DFT results

r²SCAN gives Bi₂Hf₆Mn (P-62m) a maximum integrated spin magnetization within an atomic sphere of 2.71 μB.

In experiments on Ca2Fe2O5 (Pnma), the ordered moment is 4.5 μB (for Fe, 4.2 K). r2SCAN+U gives Ca₂Fe₂O₅ (Ima2) a maximum integrated spin magnetization within an atomic sphere of 3.87 μB and a ΔE (lowest non-altermagnetic order minus lowest altermagnetic order) of -36 meV per magnetic atom.

r2SCAN+U gives FrFe(SO4)2 (P-3) a maximum integrated spin magnetization within an atomic sphere of 4.08 μB.

r²SCAN predicts that GdPdZn (P-62m) has a maximum integrated spin magnetization within an atomic sphere of 7.11 μB.